Q: What does PBEsol give for Fe substituting for Ti (site 2 of 3) in ZrTiN2 (C2) (1 in 8)?
A: The D(E) averaged from about 0.4 eV below to about 0.4 eV above EF is 0.383 states/eV per atom, the spin polarization near the Fermi level is -7.49 %, the net spin magnetization integrated over the cell is 3.209 Bohr magnetons and the largest atomic spin magnetic moment is 2.885 Bohr magnetons.

Q: What does optB88-vdW give for Si_Ge (4-fold site) in BaIrGe3 (I4mm) (1 in 15)?
A: The D(E) averaged from about 0.4 eV below to about 0.4 eV above EF is 0.386 states/eV per atom.

Q: What does HSE06+D3(BJ) give for Bi_Se (site 3 of 4) in Hf3TiSe4Te4 (P3m1) (1 in 12)?
A: The D(E) averaged from about 0.4 eV below to about 0.4 eV above EF is 0.196 states/eV per atom.

Task: estimate the HSE06 result for SrCa2LaRu (P4/mmm).
Answer: D(E) averaged from about 0.4 eV below to about 0.4 eV above EF 0.735 states/eV per atom

Q: What does r²SCAN give for neutral Zn_Ag (site 5 of 5) in Ag12Zn3Sn (P4/mmm) (32-atom cell)?
A: The D(E) averaged from about 0.4 eV below to about 0.4 eV above EF is 0.270 states/eV per atom.

Task: estimate the HSE06 result for Nb_Ti in HfZrTiNi4As4 (Pm) (1 in 4).
Answer: D(E) averaged from about 0.4 eV below to about 0.4 eV above EF 0.238 states/eV per atom

Q: What does r²SCAN+SOC give for S_B (10-fold site) in Mo5B3 (Fmmm) (1 in 12)?
A: The D(E) averaged from about 0.4 eV below to about 0.4 eV above EF is 0.532 states/eV per atom.

Task: estimate the TASK result for Au4InSb (P2/c).
Answer: D(E) averaged from about 0.4 eV below to about 0.4 eV above EF 0.325 states/eV per atom

Q: What does rMS-RPBEl give for Si_As (3-fold site) in strontium triarsenide (C2/m) (1 in 48)?
A: The D(E) averaged from about 0.4 eV below to about 0.4 eV above EF is 0.095 states/eV per atom.

Task: estimate the r²SCAN result for Hf4S4SeTe3 (P3m1).
Answer: D(E) averaged from about 0.4 eV below to about 0.4 eV above EF 0.225 states/eV per atom

Q: What does MS-PBEl give for NiPtLi12 (P2/m)?
A: The D(E) averaged from about 0.4 eV below to about 0.4 eV above EF is 0.398 states/eV per atom.

Task: estimate the MS-B86bl result for Nb2Mo2S3Se5 (Cm).
Answer: D(E) averaged from about 0.4 eV below to about 0.4 eV above EF 0.344 states/eV per atom